Calculated properties

DFT-r2SCAN predicts that Ti3TcZn2 in P4/mmm has a colour CIELAB (L*) of 78, a colour CIELAB (a*) of -2, a colour CIELAB (b*) of 1 and a colour CIELAB (C*) of 2.
DFT-r2SCAN gives BaCa2In6O12 in P-6, No. 174 a hole mass (in the ab plane) of 4.8 m_e and a hole mass (along c) of 5.4 m_e.
DFT-r2SCAN gives Zr2InC MAX phase in P63/mmc, No. 194 a mean Bader charge (Zr) of 1.60 e, a mean Bader charge (In) of -0.96 e and a mean Bader charge (C) of -2.24 e.
DFT-HSE06 gives InTi5S8 in C2/m a theoretical band gap of 0.48 eV.
DFT-r2SCAN predicts that ZrCu6Zn6 in Immm, No. 71 has a states at the Fermi level per eV per atom of its element (Zr 4d) of 1.88, a states at the Fermi level per eV per atom of its element (Cu 3d) of 0.12 and a states at the Fermi level per eV per atom of its element (Zn 3d) of 0.010.
DFT-r2SCAN predicts that SrAu4Ga2Sn in R-3m has a mean Bader basin volume (Sr) of 19.4 Å³, a mean Bader basin volume (Au) of 25.5 Å³, a mean Bader basin volume (Ga) of 15.8 Å³ and a mean Bader basin volume (Sn) of 20.3 Å³.
DFT-r2SCAN predicts that Eu6IO12 in R-3 has a plasma frequency of 0.45 eV, a rms Fermi velocity of 0.41 ×10⁵ m/s, a resistivity times mean free path of 104 ×10⁻¹⁶ Ω m², a lowest plasma frequency of 0.32 eV, a highest plasma frequency of 0.51 eV and a resistivity times mean free path along best axis of 85.4 ×10⁻¹⁶ Ω m².
DFT-r2SCAN gives Zr3PtO in Cmcm, No. 63 an absorption of a small sphere in water (400 to 700 nm) of 15 μm²/μm³ and an absorption of a small sphere in water (700 to 1350 nm) of 4.6 μm²/μm³.